First-principles data

Within r2SCAN+rVV10, hexagonal Cd(0001) on a cubic ZrW₂(111) substrate is found to have a work of separation of 3.54 J/m², a shortest distance across of 2.95 Å and a contact potential of -0.942 eV.
the LaOBr/HfSe₂ vdW heterojunction was studied in HSE06 with r2SCAN's spin-orbit shift, where its calculated lower sheet's gap equals 1.13 eV and its calculated upper sheet's gap equals 5.54 eV.
orthorhombic Ti₃Sn was studied in DFT (r2SCAN), where its volume equals 18.1 Å³ per atom.
Within r2SCAN+rVV10, the Re(101̄0)/1L-Bi₂Se₃ junction (remark: the sheet didn't stay whole) is found to have a unrelaxed work of separation of 4.39 J/m², a spacing of 1.75 Å, a work function of the contact of 4.82 eV and a change of vacuum level on adding the sheet of 0.312 eV.